First-principles data

Q: What does DFT-r2SCAN give for VCoP (space group Pnma)?
A: The Young's modulus is 353 GPa.

Q: What does DFT-r2SCAN give for Hf$_6$In$_3$N$_4$ (space group P$\bar{6}$m2)?
A: The Young's modulus is 229 GPa.

Q: What does DFT-r2SCAN give for B$_{12}$Ca$_2$O$_{21}$Sr (space group Pmn2$_1$)?
A: The Young's modulus is 294 GPa.

Q: What does DFT-r2SCAN give for AgMg8Cd7Te16 (space group Pm)?
A: The Young's modulus is 27 GPa.

Task: estimate the DFT-r2SCAN result for AlLiMg$_2$N$_4$Sr$_2$ (space group P1).
Answer: Young's modulus 165 GPa

Task: estimate the r2SCAN+rVV10 result for CuMgBeInTe4 (space group I-4).
Answer: Young's modulus 58 GPa